{"formula": "Mo(110), with half a layer of O in threefold hollows (2×1)", "case": "surface Mo atom (bonded to H, O and 10 Mo, and to O of the adsorbate; 1.1 Å below the adsorbate-free surface's top heavy atom) beside reacted acetylacetone (enol) (split into C5H7O2 (on Mo) and H (on Mo)), coverage 0.89 per nm²", "xc": "r2SCAN on r2SCAN+rVV10 geometries", "remark": "other products may be lower", "net Bader charge of the molybdenum atom in the ground state [e]": 0.67, "Bader charge on Mo in the core-hole state, including the charge of the hole [e]": 0.21}
{"formula": "bare monoclinic ZrO2(-111)", "case": "Mo atom (bonded to 2 O and 2 Cl, and to 2 O of the surface) of intact adsorbed MoO2Cl2, coverage 0.75 per nm²", "xc": "r2SCAN on r2SCAN+rVV10 geometries", "remark": "at best metastable, as a reacted form is lower; less sure, as electrons probably drifted into a level that the hole pulls down", "Bader charge on Mo in the core-hole state, including the charge of the hole [e]": 2.27, "screening electrons gained by the adsorbate with the core hole (Bader count, which overstates charge transfer)": 0.55}
{"formula": "interstitial Mo in amorphous HfAl2O5", "case": "charge +4, mean over cells' lowest sites", "xc": "r²SCAN", "remark": "a learned potential made the glass", "q_Bader(Mo) [e]": 2.27, "net magnetic moment (spin) [μ_B]": 2}
{"formula": "CuAl2", "sg": "I4/mcm", "case": "Mo on Al's site", "xc": "r²SCAN", "Mo Bader charge [e]": -0.61, "local magnetic moment on Mo [μ_B]": 0.0, "V_rel [Å3]": -2.1, "nearest Mo–Al separation [Å]": 2.54, "nearest Mo–Cu separation [Å]": 2.74}